First-principles data

compound; space group; case; lab value; functional; remark; result
Ru3HgC; Pm-3m; -1% uniaxial strain along [110]; -; PBE; -; "mean density of states in a window of roughly ±0.2 eV centred on EF 1.286 states/eV per atom; total energy per atom referenced to zero strain 1.029 meV atom⁻¹; uniaxial stress (tension positive) -2.510 GPa"
niobium disulfide; P-3m1, #164; +2% (0001) biaxial strain; -; optB88-vdW; -; "mean density of states in a window of roughly ±0.2 eV centred on EF 0.708 states/eV per atom; Fermi velocity averaged over the Fermi surface 3.909 10⁵ m/s; total energy per atom referenced to zero strain 9.192 meV atom⁻¹; average of the two in-plane principal stresses (tension taken as positive) 3.443 GPa"
WVS2Se2; P3m1, #156; -; -; PBE+D3(BJ); -; "mean density of states in a window of roughly ±0.2 eV centred on EF 0.246 states/eV per atom; electron spin polarization in an energy window around EF -44.27 %; maximum local spin moment 0.737 μ_B"
Ru2B3; P63/mmc; +2% biaxial strain in the (10-10) plane; -; TPSS; -; mean density of states in a window of roughly ±0.2 eV centred on EF 0.226 states/eV per atom
Ag; Fm-3m; +3.6% uniaxial strain along [110]; -; LDA; doubtful: the differences between the cells may be largely numerical noise or rounding; "mean density of states in a window of roughly ±0.2 eV centred on EF 0.259 states/eV per atom; Fermi velocity averaged over the Fermi surface 14.33 10⁵ m/s"
CeTi2Ga2Sb; P4mm, #99; -; -; PBEsol; -; "mean density of states in a window of roughly ±0.2 eV centred on EF 1.864 states/eV per atom; electron spin polarization in an energy window around EF 47.28 %; maximum local spin moment 0.691 μ_B"
La2Au2GeIn; P3m1, #156; under uniaxial strain of +2% in the [1-100] direction; -; PBEsol; -; "mean density of states in a window of roughly ±0.2 eV centred on EF 0.711 states/eV per atom; total energy per atom referenced to zero strain 1.615 meV atom⁻¹; uniaxial stress (tension positive) 1.054 GPa"
NiFe; Fmmm, #69; under uniaxial strain of +2% in the [100] direction; unstrained Fe0.5Ni0.5 (alloy, Fm-3m): ordered moment 2.54 μB (single crystal, for Fe, 300 K, disordered, neutron scattering); PBEsol; -; "mean density of states in a window of roughly ±0.2 eV centred on EF 0.942 states/eV per atom; electron spin polarization in an energy window around EF -54.11 %; maximum local spin moment 2.590 μ_B; total energy per atom referenced to zero strain 3.120 meV atom⁻¹; uniaxial stress (tension positive) 4.141 GPa"
beta-Sn; I41/amd; +1% biaxial strain in the (001) plane; -; PBE; -; "mean density of states in a window of roughly ±0.2 eV centred on EF 0.513 states/eV per atom; Fermi velocity averaged over the Fermi surface 12.27 10⁵ m/s; average of the two in-plane principal stresses (tension taken as positive) 0.928 GPa"
vanadium pentoxide; I4/mmm, #139; at a pressure of 16 GPa; -; PBE+D2; -; mean density of states in a window of roughly ±0.2 eV centred on EF 0.251 states/eV per atom
LiRhAl2; Fm-3m; on the lattice of LiRhGa2; -; rSCAN; -; "mean density of states in a window of roughly ±0.2 eV centred on EF 0.352 states/eV per atom; Fermi velocity averaged over the Fermi surface 8.503 10⁵ m/s"
Ba2RuNbO6; P4/mmm; -; -; r²SCAN; -; "mean density of states in a window of roughly ±0.2 eV centred on EF 0.203 states/eV per atom; electron spin polarization in an energy window around EF -72.55 %; maximum local spin moment 0.927 μ_B"